compound	system	functional	lowest optical-branch frequency at the BZ center (negative for an imaginary mode) [cm⁻¹]
2H-germanium	+4.5% shear, axes [1-100] and [0001]	PET-OMAD-S (machine-learned potential)	53.67